| Compound | Space group | Case | Functional | Remark | Result |
|---|---|---|---|---|---|
| (111) C surface | #227 | 10.3 Å layer with hydrogen surface passivation | PW91 | - | ionization potential 3.68 eV |
| FeGeNi₄O₈ | #216 | - | PBE | not the ground state; doubtful | formation energy -0.98 eV per atom |